Simulation summary

compound, system, method, remark, "Rh 3d5/2 binding energy (referenced to the Fermi level, calibrated to one measured line) [eV]", Rh 3d5/2 relative binding energy (substrate line set to zero) [eV]
bare Rh(111), "surface Rh atom (bonded to H and 9 Rh; 0.1 Å above the adsorbate-free surface's top heavy atom; one of 2 alike) beside the adsorbed product of the step C5H5* → C5H4* + H* (earlier: Cp is adsorbed alone), coverage 1.01 per nm²", PBEsol ΔSCF on r2SCAN+rVV10 geometries, "its lab check passed, but had no case like this; the product may have lower forms", 306.78, -0.44